First-principles data

Ni₇Ag (Fm-3m, no. 225) / hybrid DFT (HSE06) / calculated band-gap energy: 0.0 eV
CdGa₄P₄Se (R3m, no. 160), +1% uniaxial strain along [0001], other dimensions held / hybrid DFT (HSE06) / calculated band-gap energy: 2.1 eV
SrAu5 (P6/mmm), on the lattice of SrPt5 / hybrid DFT (HSE06) / calculated band-gap energy: 0.0 eV
Ba2PtO4 (Pbam) / HSE12 / calculated band-gap energy: 2.9 eV
BaHN (Cmcm, no. 63) / DD-RSH-CAM / calculated band-gap energy: 3.2 eV
Pb₂Hg₄Se₃S₃ (P1, no. 1) / DFT-PBEsol (remark: doubtful: it relaxed to a cell whose proportions differ from the given one's by over 8%) / calculated band-gap energy: 1.1 eV
Be₂Zn₂TeSe₃ (Pm, no. 6), +2% biaxial strain in the (100) plane, other dimensions held / hybrid DFT (HSE06) / calculated band-gap energy: 2.2 eV
Sn₄Zn₂S₃Se₃ (P3m1, no. 156) / DFT-PBEsol / calculated band-gap energy: 0.2 eV
Pb₄SSeTe₂ (P3m1, no. 156) / HSE03 / calculated band-gap energy: 1.3 eV
Al₅P₃As₂ (Imm2, no. 44), at 1 GPa / hybrid DFT (HSE06) / calculated band-gap energy: 2.1 eV
ZrTiNb2N4 (Pmm2) / hybrid DFT (HSE06) / calculated band-gap energy: 0.0 eV
CsKSb₂SSe₃ (P1, no. 1), -2.25% biaxial strain in the (001) plane / r2SCAN+D3(BJ)-ATM / calculated band-gap energy: 1.8 eV
chalcostibite CuSbS2 (Pnma) / hybrid DFT (HSE06) / calculated band-gap energy: 1.7 eV [measured: band gap = 1.5 eV (direct, p-type)]
Ga₂AlPAs₂ (I-4m2, no. 119) / DFT (r2SCAN) / calculated band-gap energy: 1.8 eV
MgGeS2 (R-3m) / DFT-PBEsol / calculated band-gap energy: 1.0 eV
NaLiAu₂F₈ (C2/m, no. 12), +3.6% biaxial strain in the (001) plane / TASK / calculated band-gap energy: 3.1 eV